Computed values

RbVCl3 (P6_3/mmc, #194) by r2SCAN+U+rVV10 => specific heat c_v at 298 K 0.483 J/(g K)
krausite (KFe(SO4)2·H2O) by r2SCAN+U => specific heat c_v at 298 K 0.762 J/(g K)
NaMnAs (P4/nmm, #129) by DFT (r2SCAN) => specific heat c_v at 298 K 0.465 J/(g K)
Sc3O2F5 (Pnma, #62) by DFT (r2SCAN) => specific heat c_v at 298 K 0.758 J/(g K)
niobium oxide trichloride (NbOCl3) (P-42_1m, #113) by r2SCAN+rVV10 => specific heat c_v at 298 K 0.503 J/(g K)
VSiO3 (C2/c, #15) by r2SCAN+U => specific heat c_v at 298 K 0.644 J/(g K)
LaTaO4 (P2/c) by DFT (r2SCAN) => specific heat c_v at 298 K 0.303 J/(g K)
Zn3P2S8 (P-4n2) by DFT (r2SCAN) => specific heat c_v at 298 K 0.540 J/(g K)
CsAs3O8 (C2/c, #15) by DFT (r2SCAN) => specific heat c_v at 298 K 0.433 J/(g K)
HoNiSb (F-43m, #216) by DFT (r2SCAN) => specific heat c_v at 298 K 0.208 J/(g K)
AgInGeSe4 (I-4) by r2SCAN+rVV10 => specific heat c_v at 298 K 0.272 J/(g K)
Sc2Se3 (Fddd) by DFT (r2SCAN) => specific heat c_v at 298 K 0.360 J/(g K)
Hf3O3N2 (Cm) by DFT (r2SCAN) => specific heat c_v at 298 K 0.245 J/(g K)
Hg2SnSiP4 (I-4, #82) by DFT (r2SCAN) => specific heat c_v at 298 K 0.263 J/(g K)
Cs2HgPdCl6 (I4/mmm) by r2SCAN+rVV10 => specific heat c_v at 298 K 0.303 J/(g K)
Ag(XeF2)2(PF6) (I4/mcm, #140) by r2SCAN+rVV10 => specific heat c_v at 298 K 0.477 J/(g K)